Calculated properties

We ran r2SCAN+U+SOC on electron transport in heterogenite (cobalt oxyhydroxide) (R-3m) and found that its (PF/τ)_max (300 K) is 28 ×10¹⁰ W/(m K² s), its (PF/τ)_max (600 K) is 66 ×10¹⁰ W/(m K² s) and its (PF/τ)_max (900 K) is 89 ×10¹⁰ W/(m K² s).
We ran r2SCAN+SOC on holes in SbAsTe3 (C2/m) (remark: The undoped crystal's own electrons and holes change the coefficient by 10 μV/K or more up to 10¹⁸ per cm³ at 300 K, up to 10¹⁹ at 600 K and up to 10²⁰ at 900 K, and the second set's often at heavier doping and lower temperature too. Those values, of which some even have their sign reversed, hang on the gap, and on giving electrons and holes the same relaxation time. r2SCAN usually makes a gap too narrow. HSE06 gives these bands a gap of 0.35 eV) and found that its (PF/τ)_max (300 K) is 15 ×10¹⁰ W/(m K² s), its (PF/τ)_max (600 K) is 37 ×10¹⁰ W/(m K² s) and its (PF/τ)_max (900 K) is 57 ×10¹⁰ W/(m K² s).
When mobile holes (h⁺) in indium(I) chloride (InCl) (Cmcm) is calculated with r2SCAN+SOC, the (PF/τ)_max (300 K) is 7.9 ×10¹⁰ W/(m K² s), the (PF/τ)_max (600 K) is 17 ×10¹⁰ W/(m K² s) and the (PF/τ)_max (900 K) is 25 ×10¹⁰ W/(m K² s).
When electron transport in GaCu2BS4 (I-4) is calculated with r2SCAN+SOC, the (PF/τ)_max (300 K) is 14 ×10¹⁰ W/(m K² s), the (PF/τ)_max (600 K) is 41 ×10¹⁰ W/(m K² s) and the (PF/τ)_max (900 K) is 65 ×10¹⁰ W/(m K² s).
We ran r2SCAN+SOC on mobile holes (h⁺) in Sn2BeMgAs4 (I-4) (remark: The undoped crystal's own electrons and holes change the coefficient by 10 μV/K or more up to 10¹⁸ per cm³ at 900 K, and the second set's often at heavier doping and lower temperature too. Those values hang on the gap, and on giving electrons and holes the same relaxation time. r2SCAN usually makes a gap too narrow. HSE06 gives these bands a gap of 1.20 eV) and found that its (PF/τ)_max (300 K) is 8.4 ×10¹⁰ W/(m K² s), its (PF/τ)_max (600 K) is 31 ×10¹⁰ W/(m K² s) and its (PF/τ)_max (900 K) is 59 ×10¹⁰ W/(m K² s).
We ran r2SCAN+SOC on holes in CaB2S4 (Cccm) and found that its (PF/τ)_max (300 K) is 15 ×10¹⁰ W/(m K² s), its (PF/τ)_max (600 K) is 37 ×10¹⁰ W/(m K² s) and its (PF/τ)_max (900 K) is 57 ×10¹⁰ W/(m K² s).
When electron transport in NiLa4O8 (Cmmm) is calculated with r2SCAN+U+SOC (remark: The undoped crystal's own electrons and holes change the coefficient by 10 μV/K or more up to 10¹⁹ per cm³ at 900 K, and the second set's often at heavier doping and lower temperature too. Those values hang on the gap, and on giving electrons and holes the same relaxation time. HSE06 gives these bands a gap of 2.18 eV), the (PF/τ)_max (300 K) is 8.9 ×10¹⁰ W/(m K² s), the (PF/τ)_max (600 K) is 12 ×10¹⁰ W/(m K² s) and the (PF/τ)_max (900 K) is 11 ×10¹⁰ W/(m K² s).
We ran HSE06+SOC on mobile holes (h⁺) in AgBaP (P63/mmc) and found that its (PF/τ)_max (300 K) is 5.4 ×10¹⁰ W/(m K² s), its (PF/τ)_max (600 K) is 14 ×10¹⁰ W/(m K² s) and its (PF/τ)_max (900 K) is 25 ×10¹⁰ W/(m K² s).
When mobile holes (h⁺) in Cu(C4H4N2)(SCN) (P21) is calculated with HSE06+SOC, the (PF/τ)_max (300 K) is 9.2 ×10¹⁰ W/(m K² s), the (PF/τ)_max (600 K) is 22 ×10¹⁰ W/(m K² s) and the (PF/τ)_max (900 K) is 32 ×10¹⁰ W/(m K² s).
When mobile holes (h⁺) in VCu3Te3Se (R3m) is calculated with HSE06+SOC, the (PF/τ)_max (300 K) is 6.6 ×10¹⁰ W/(m K² s), the (PF/τ)_max (600 K) is 20 ×10¹⁰ W/(m K² s) and the (PF/τ)_max (900 K) is 33 ×10¹⁰ W/(m K² s).
We ran r2SCAN+SOC on electron transport in VHfAgO5 (C2/c) and found that its (PF/τ)_max (300 K) is 8.2 ×10¹⁰ W/(m K² s), its (PF/τ)_max (600 K) is 15 ×10¹⁰ W/(m K² s) and its (PF/τ)_max (900 K) is 16 ×10¹⁰ W/(m K² s).
We ran HSE06+SOC on electron transport in barium trisulfide (BaS3) (P-421m) and found that its highest power factor normalised by the relaxation time at 600 K with a Seebeck coefficient of magnitude no less than 100 microvolts per K is 21 ×10¹⁰ W/(m K² s).